## ordered Ge$_{0.25}$Si$_{0.75}$O$_2$ in #154, positive charge carriers (holes)
r2SCAN + SOC results
remark: The holes are so heavy that they may hop rather than move in bands, which the calculation assumes
Seebeck coefficient at 300 K (doping 1e+18 per cm³): 789 μV/K
Seebeck coefficient at 300 K (doping 1e+19 per cm³): 591 μV/K
Seebeck coefficient at 300 K (doping 1e+20 per cm³): 394 μV/K
Seebeck coefficient at 300 K (doping 1e+21 per cm³): 205 μV/K

## Ba$_3$Ge$_6$O$_{12}$N$_2$ in #147, positive charge carriers (holes)
HSE06 + SOC results
Seebeck coefficient at 300 K (doping 1e+18 per cm³): 701 μV/K
Seebeck coefficient at 300 K (doping 1e+19 per cm³): 503 μV/K
Seebeck coefficient at 300 K (doping 1e+20 per cm³): 310 μV/K
Seebeck coefficient at 300 K (doping 1e+21 per cm³): 134 μV/K